CoH(PF₃)₂_ads on cobalt (0001) / rev-vdW-DF2 (remark: some starts fell apart, so it may be short-lived) / shortest bond from adsorbate Co to surface Co 2.29 Å / shortest bond from adsorbate H to surface Co 1.79 Å / longest Co-P bond length within the adsorbate 2.08 Å / longest F-P bond length within the adsorbate 1.60 Å / Co-H bond length within the adsorbate 1.76 Å